compound; space group; case; method; remark; result
a-SiO₂ (4.1 OH/nm²); -; "tetrakis(dimethylamido)hafnium adsorbed on a full inhibitor layer of 2,2,6,6-tetramethyl-3,5-heptanedione (enol) (bound by Hthd + OH* → C11H19O2* + H2O; 1.4 per nm²), A = 1.45 nm² per cell"; optB88-vdW//r²SCAN+rVV10; "not checked against measurements; one patch of a glass that a learned potential made; the reference layer relaxed to a lower form; the slab has a lower form"; molecular ΔE_ads (negative for binding) -1.16 eV
As substituting for Si at the Σ5 (210)[001] symmetric tilt grain boundary in diamond-cubic Si; -; charge state +1, one solute atom per 0.99 nm²; DD-PBE0; "not checked against measurements; no finite-size charge correction"; solute segregation energy to the lowest-energy site from a substitutional site in bulk Si (negative if bound) -0.13 eV
reaction CNH2* → NH2* + C* on Si-terminated TiSi(210) (axes b < c < a); -; -; r²SCAN+rVV10//rev-vdW-DF2; "not checked against measurements; the surface itself rearranges"; Δ_rE for separately adsorbed species 0.29 eV
surface step CH₂CHCHCH* + O* → CH₂CHCHC* + OH* on the (111) face of rhodium; -; -; optB88-vdW//rev-vdW-DF2; not checked against measurements; Δ_rE for separately adsorbed species 0.17 eV
gas-phase EI fragmentation SiH₂Cl₂ + e⁻ → [SiH₂Cl]⁺ + Cl + 2e⁻; -; -; ωB97M-V//ωB97X-D3(BJ); not checked against measurements; thermochemical threshold E_th(0 K) 12.53 eV
hydroxylated alpha-phase Al₂O₃ (0001) with 15.3 × 10¹⁴ bridging OH groups per cm²; -; "C atom (in C9H24HfN3; bonded to 3 H and C; one of 3 alike) of the adsorbed product of the step O-H* + Hf(NEtMe)4 → O-Hf(NEtMe)3* + HNEtMe, coverage 0.73 × 10¹⁴ cm⁻²"; r²SCAN ΔSCF on r²SCAN+rVV10 geometries; "not checked against measurements; the product may have lower forms"; "C 1s binding energy shift relative to C bonded to 3 H and one C in gas-phase Hf(NEtMe)4 -1.43 eV; initial-state part of the C 1s shift (relative to C bonded to 3 H and C in gaseous Hf(NEtMe)4) -0.64 eV; final-state (screening) part of the C 1s shift (relative to C bonded to 3 H and C in gaseous Hf(NEtMe)4) -0.79 eV"
isolated slab with 6 metal-atom layers built from bulk P42/nmc ZrO₂ in the (110) orientation; -; Miller indices referred to a 3.6 × 3.6 × 5.2 Å cell, 3 H₂O adsorbed per 26 Å² surface cell on each side; one-shot HSE06 on r²SCAN+rVV10 orbitals and geometries; "this method missed its lab check; some molecules are loosely bound and turn easily; sensitive to the arrangement of H; the k-mesh can miss a band edge"; ionisation energy from the bulk band edge (mean of both faces) 6.90 eV
B4C; Cm; interstitial Ta; HSE06; "a lower state may be missing; spin-orbit coupling matters here, and is left out; less sure for a partly filled d or f shell; the host's gap may be too narrow; this method missed its lab check"; "trap level E_t − E_v (+3/+1) 0.90 eV; trap depth E_c − E_t (+3/+1) 2.89 eV; trap level E_t − E_v (+1/-1) 2.32 eV; trap depth E_c − E_t (+1/-1) 1.48 eV; trap level E_t − E_v (-1/-3) 3.06 eV; trap depth E_c − E_t (-1/-3) 0.74 eV"
Mo on Al's site in a stack of amorphous Al2O3 between Mo(110) electrodes; -; in a-Al₂O₃, 9.0 Å from the outermost atomic plane of the electrode at interface 1, coordinated by 4 O, 8.9×10¹³ cm⁻²; HSE06; "one site in one model; includes a wider rearrangement of the stack; a lone defect's would differ; a hybrid's energy for a metal is a doubtful reference; not checked against measurements"; formation energy at the electrode's Fermi level (against bcc Mo and fcc Al) 4.56 eV
clean C54-TiSi₂(001); -; "surface Si atom (bonded to Si and 3 Ti, and to 2 Si of the adsorbate; 0.1 Å above the adsorbate-free surface's top heavy atom) beside reacted Si2H6 (split into 2 × SiH3 (on Si and Ti)), coverage 0.64 × 10¹⁴ cm⁻²"; r²SCAN on r²SCAN+rVV10 geometries; "the thin slab distorts; the surface is metastable, as it has a lower form; other products may be lower"; "ground-state Bader charge of Si -0.30 e; final-state partial charge on Si from Bader analysis, including the charge of the core hole -1.25 e"
4H-SiC; P63mc; Al on Si's site, 4H polytype, hexagonal (h) Si site, charge -1, no free-carrier scattering, 1e20 defects/cm³; r²SCAN + T-matrix and Boltzmann transport; "this method missed its lab check on dopants that give free carriers; the defect's scattering is probably a little low"; "defect contribution to the mean phonon scattering rate at 2 THz 0.011 ns⁻¹; defect contribution to the mean phonon scattering rate at 3 THz 0.053 ns⁻¹; defect contribution to the mean phonon scattering rate at 4 THz 0.17 ns⁻¹; defect contribution to the mean phonon scattering rate at 6 THz 1.4 ns⁻¹; defect contribution to the mean phonon scattering rate at 8 THz 11 ns⁻¹; defect contribution to the mean phonon scattering rate at 12 THz 20 ns⁻¹"
amorphous Ga2O3; -; "O atom (bonded to 3 Ga; 3.70 Å from the defect) at interstitial H (charge +1; as a hydroxyl; nearest metals Ga at 2.4 Å, Ga at 2.5 Å, Ga at 2.5 Å, Ga at 2.7 Å and Ga at 2.8 Å)"; HSE06 on r²SCAN geometries; "such values missed their lab check; a learned potential made the glass"; ¹⁷O QCC (C_Q) 2.76 MHz
LaScO₃ perovskite; -; (111) film at 0% biaxial strain, space group Pnma, pseudocubic axes a ≤ b ≤ c; r²SCAN+rVV10; "this method missed its lab check; functionals give different space groups; r2SCAN+rVV10 missed a lab check of how strain shifts anatase's soft mode"; "frequency of the a-polarised soft phonon 139 1/cm; soft-mode frequency (E ∥ b) 159 1/cm; soft-mode frequency (E ∥ c) 159 1/cm; soft-mode fraction of the ionic dielectric constant along a 0.59; fraction of the b-axis ionic permittivity due to the soft mode 0.28; soft-mode dielectric strength normalised to the sum over all polar phonons (E ∥ c) 0.28"
gaseous dichlorobis(cyclopentadienyl)zirconium (ZrCp2Cl2); -; Zr atom (bonded to 2 Cl and 10 C), one molecule in free space; r²SCAN ΔSCF on r²SCAN+rVV10 geometries; "its lab check passed, but lacked some of these elements; its calibration, in a metal, may not carry over; less sure for a transition metal in a compound"; zirconium 3d5/2 ionisation energy referred to the vacuum level and calibrated against one measured line 187.14 eV
fluorinated (1̄11) surface of monoclinic HfO₂ with 18.3 F atoms per nm²; -; reaction Hf(OCH3)3* + F* + CH3OH(g) → Hf(OCH3)4* + HF(g) at a top Hf atom (originally bonded to already come out onto the surface, 6.3 Å from its site, and has 6 F), with surface reconstruction, 1.31 nm² surface cell; HSE06-D3(BJ)//r²SCAN+rVV10; "not checked against measurements; includes a rearrangement of the surface; the surface has many rebuilt forms, and lower ones may exist; the surface is metastable, as it has a lower form"; ΔE_rxn for the ligand-uptake step 0.19 eV
vacancy-compensated Gd-doped Pca2₁ HfO₂, Gd on 6.25% of cation sites and vacancies on 1.56% of O sites; -; (001) film, ε_xx = ε_yy = -3%, single SQS cell (Hf₃₀Gd₂O₆₃); LDA; not checked against measurements; "a-axis lattice parameter 5.043 angstrom; unit-cell dimension along the b axis 4.846 angstrom; unit-cell parameter c 5.142 angstrom"
0.25 ML O(hcp)/Ru(0001)-(2×2); -; "C atom (bonded to 3 H and C; 1.6 Å above the adsorbate-free surface's top heavy atom) of intact adsorbed C2H6, coverage 0.99 × 10¹⁴ cm⁻²"; RPBE ΔSCF on r²SCAN+rVV10 geometries; not checked against measurements; binding-energy shift ΔE_B of the C 1s level from that of C bound to 3 H and one C in gaseous C₂H₆ after addition of the adsorbate-free surface's work function φ -1.56 eV
amorphous In-Ga oxide (In:Ga = 3:1); -; "O atom (bonded to 4 In; 1.68 Å from the defect) at interstitial H (charge -1; as a hydroxyl; nearest metals In at 2.7 Å, In at 2.7 Å, In at 2.7 Å, In at 2.8 Å and In at 2.9 Å)"; HSE06 on r²SCAN geometries; "such values missed their lab check; a learned potential made the glass; it may ionize in a larger cell; metals trap two of the electrons, and in HSE06 such forms are almost never as stable as charge +1"; ¹⁷O QCC (C_Q) 2.87 MHz
clean CoSi₂(111) with the surface stacking sequence Si/Co/Si; -; "F atom (bonded to C; one of 3 alike) of intact adsorbed CF3COOH, coverage 0.91 × 10¹⁴ cm⁻²"; PBEsol ΔSCF on r²SCAN+rVV10 geometries; "not checked against measurements; at best metastable, as a reacted form is lower"; F 1s XPS chemical shift referenced to F bonded to C in the free CF₃COOH molecule after addition of the adsorbate-free surface's work function -1.52 eV
gaseous MgH2; -; -; PBE0-D3(BJ); -; "magnitude of the dipole moment 0.00 D; orbital energy of the HOMO -7.20 eV; calculated energy difference between the LUMO and the HOMO 6.53 eV; E_ZPE 24.7 kJ mol⁻¹; standard molar entropy at 298 K 195 J/(mol K); calculated harmonic wavenumber of the strongest IR absorption band 448 1/cm"
a Si dangling bond (backed by two Si and one O) near the interface of HfSiO4 on Si(001); -; 0.6 Å into the Si from interface 2, the lower (001) face of Si against HfSiO4, total charge 0, reaction: Si• + H2 → Si-H + H; HISS; "one path at one site in one model; the released atom ends up bonded, not free; the same calculation in HSE06 missed its lab check"; "ΔE_IS vs. DB⁰ + H₂(g) 0.13 eV; apparent reaction barrier measured from the isolated neutral dangling bond and gaseous H₂ 1.07 eV; final-state energy on the reaction path, measured from the unreacted neutral dangling bond and isolated H₂ -0.40 eV; asymptotic reaction energy (separated reactants to separated products) 0.94 eV"
gaseous LuO; -; name: lutetium monoxide; PBE0-D3(BJ)//ωB97X-D3(BJ); not checked against measurements; "vertical IP 6.92 eV; IE_ad 6.89 eV; EA_vert 1.44 eV; electron affinity E(optimized neutral) − E(optimized anion) 1.48 eV; anion vertical electron detachment energy (VEDE) 1.52 eV"
free-standing fluorite-type CeO₂ (Fm-3m) nanosheet with (100) faces and 6 cation layers; -; double-sided NH₃ adsorption, 1 per side per 29 Å² cell; r²SCAN+rVV10; not checked against measurements; "cation layer 1–2 spacing change vs. bulk (layer 1 at surface, avg. of both sides) -0.7 %; cation layer 2–3 spacing change vs. bulk (layer 1 at surface, avg. of both sides) 0.1 %; cation layer 3–4 spacing change vs. bulk (layer 1 at surface, avg. of both sides) 0.0 %"
the gas-phase reaction Ru(acac)3 → Ru(acac)2 + acac; -; acac: acetylacetonate; PBE0-D3(BJ); not checked against measurements; "enthalpy of reaction at 298 K 303.7 kJ mol⁻¹; entropy of reaction at 298 K and 1 bar 223 J/(mol K)"
reaction Ni(CH3CH(CH3)NC(CH3)NC(CH3)CH3)(iPr-amd)* → Ni(iPr-amd)* + CH3CH(CH3)NC(CH3)NC(CH3)CH3* on Al/Ni-terminated NiAl(110); -; iPr-amd: N,N'-diisopropylacetamidinate; rev-vdW-DF2; -; "Ni-N separation at the saddle point for the dissociating bond 2.67 angstrom; magnitude of the TS imaginary frequency with the slab atoms held fixed 66 1/cm; Bader charge on the adsorbate in the transition state (net) -2.17 e; ZPE difference between transition state and initial state -0.07 eV"
Si2N2O; Cmc21; B on Si's site, in its lowest form at each charge; r²SCAN; "the supercell may bias an open shell's anisotropy; not checked against measurements"; "P_min (q = +1, E_F at VBM), lowest principal value of the elastic dipole tensor P_ij (P > 0 for expansion) -12.8 eV; intermediate principal value of the elastic dipole tensor (positive = expansive) for charge state +1, Fermi level at the VBM -9.6 eV; maximum eigenvalue of the elastic dipole tensor P_ij for q = +1 and E_F = E_VBM (positive = expansive) -6.5 eV"
2H-MoS₂ (P63/mmc) doped on the Mo site to Ta/(Ta + Mo) = 12.5% (2.3×10²¹ cm⁻³); -; non-SOC calculation, bulk layered phase, ordered array of charge-neutral dopants, undoped lattice constants from r2SCAN+rVV10; LAK on r²SCAN+rVV10 geometries; the same calculation in HSE06 missed its lab check; "plasma effective mass of holes (undoped host, rigid bands, same carrier density) 0.968 m₀; unscreened ħω_p (undoped host, rigid bands, same hole concentration) 1.81 eV"
zincblende Ge₀.₅Si₀.₅; -; Pb_{Ge} center, modeled as ordered, uncharged defects at 1E20/cm³; r²SCAN + T-matrix and Boltzmann transport; "this method missed its lab check; the real, disordered material conducts heat much less well"; "loss of lattice thermal conductivity (LTC) at room temperature 67 %; increase in thermal resistivity at room temperature 16 m K/kW"
V_O + N near the interface of a-HfO₂ on a-InGa₃Zn₂O₈; -; within non-crystalline HfO₂, 0.1 Å from interface no. 2; HISS; "one site in one model; the glass itself may hold the carrier; includes a wider rearrangement of the stack; the same calculation in HSE06 missed its lab check"; (+1/-1) charge transition level above the VBM of amorphous InGa₃Zn₂O₈ 2.98 eV
α-tin(II) oxide; P4/nmm; Auᵢ center, Δμ_i = 0 for all elements, relative to the elemental phases; r²SCAN+rVV10 with HSE06 band edges; "an unsure finite-size correction; a lower state may be missing; not checked against measurements"; "formation energy with the Fermi level at midgap 2.01 eV; ground-state defect charge for E_F − E_V = E_g/2 1 e"
SiO₂ on Si₀.₅Ge₀.₅(001) strained to the silicon lattice; -; Si dangling bond (backed by two Si and one Ge, a centre of the Pb family) with B in place of the Si near the interface, distance from interface 1 into the Si₀.₅Ge₀.₅: 0.9 Å; HSE06; "one site in one model; this method missed its lab check"; A_iso(11B) of the atom with the highest spin population, q = -1 62.5 MHz
an O vacancy holding one H in amorphous InGaZnO4 of low density (4.75 g/cm³); -; charge -1, with H bonded to Zn at 1.62 Å, In at 1.93 Å, In at 2.22 Å, and 2.50 Å from the nearest O; r²SCAN; "a learned potential made the glass; this method's wavenumbers just missed their lab check"; "ω_max of H (harmonic) 1598 1/cm; q_Bader(H) -0.48 e"